First-principles data

| formula | symmetry | case | functional | remark | total energy with respect to the CuPt structure type [meV atom⁻¹] |
|---|---|---|---|---|---|
| L10 FePd | P4/mmm | - | r2SCAN+rVV10 | doubtful: it includes the strain energy of another functional's geometry | -92.84 |
| B2 TiCu | Pm-3m, cubic | started as CsCl type | DFT-PBEsol | doubtful: it includes the strain energy of another functional's geometry | -143.8 |
| NiCu | Pm-3m | - | vdW-DF-C09 | doubtful: it includes the strain energy of another functional's geometry | 74.96 |
| CuPt | P4/mmm | - | PET-MAD-S 1.6 (machine-learned potential) | - | 18.85 |